Computed values

Task: estimate the PBE+D3(BJ) result for a sheet of TiSe2 (two layers, turned 180°, Se over Ti).
Answer: average DOS within approximately ±0.2 eV of the Fermi level 0.301 states/eV per atom and bilayer binding energy 0.485 J m⁻²

Q: What does GGA-PBE give for Hg2PbGeO6 in R-3 (1 + 1 superlattice)?
A: The ΔEf is -0.71 eV atom⁻¹.